Within transition-state theory on optB88-vdW//r2SCAN+rVV10, AlCl3 adsorbed on a-SiO2 slab with 4.1 surface OH per nm² (1.45 nm² periodic slab, gas held at 10 Pa) (remark: not checked against measurements; one patch of a glass that a learned potential made; the reference surface relaxed to a lower form; the slab has a lower form) is found to have a log₁₀ of the equilibrium fractional surface coverage of the undissociated molecule at 250 °C, reactions excluded of 0.0.
Within ωB97M-V/SMD//B3LYP-D4, Sn silicate Sn-O scission by H2O2(aq) (cluster model Sn(OH)3-OSi(OH)3, no O-O scission) (microsolvated by 3 extra waters, 1 mol/L etchant, metal binds the entering ligand first) (remark: this method missed its lab check; includes the metal's uptake of water; the metal may hold too few waters; forms with a further bridge, which can be much lower, were left out) is found to have a Gibbs free energy of the reactant complex relative to the separated reactants at 25 °C of -40.0 kJ/mol, a Gibbs free energy change at 25 °C from the separated reactants to transition state 1 (Sn-O bond-forming step) of -14.8 kJ/mol, a free-energy difference at 25 °C (first intermediate, with the bond intact and a non-water entering group attached to the metal, minus separated reactants) of -28.2 kJ/mol, a free energy at 25 °C of the second activated complex (2 hydrogen transfers) relative to the sum of the individual reactant free energies of 1.1 kJ/mol, a G_rel of intermediate 2 after coordination of a new non-water ligand to the metal and before bond cleavage (25 °C, reference: separated reactants) of -11.4 kJ/mol and a free energy of the third transition state (Sn-O bond breaking) with respect to the isolated reactants at 25 °C of 12.6 kJ/mol.
Within hybrid DFT (HSE06), Si on the N site in beta-silicon nitride (at the N site with 3 Si neighbors (average distance 1.74 Å), spin moment 1 μB in the 0 charge state and 0 μB in the -1 charge state, with the 0 charge state in a metastable structure) (remark: one charge is never the lowest (negative U); such values missed their lab check) is found to have a relaxation energy in charge state 0, from the equilibrium geometry of charge state -1 of 1.02 eV, a Huang–Rhys factor in charge state 0, starting from the geometry of charge state -1 of 36, an effective vibrational quantum ħΩ at charge 0 along the generalized coordinate Q between charge states 0 and -1 of 24 meV, a relaxation energy in charge state -1, from the equilibrium geometry of charge state 0 of 1.17 eV, a Huang–Rhys factor in charge state -1, starting from the geometry of charge state 0 of 37 and an effective vibrational quantum ħΩ at charge -1 along the generalized coordinate Q between charge states 0 and -1 of 28 meV.
Within DFT (r2SCAN), polar orthorhombic (Pca21) HfO2 with Al on 6.25% of the cation sites and compensating vacancies on 1.56% of the O sites (biaxially strained (-3%) (001) film, single Hf30Al2O63 SQS, coherent polarization reversal, O-crossing path through Pbcm (cation planes traversed)) (remark: not checked against measurements) is found to have a ferroelectric switching barrier of 128.9 meV per formula unit, an energy difference between the reversed and initial states at fixed dopant positions of 16.1 meV per formula unit and a P_s along c (ΔP/2) of 67.4 μC cm⁻².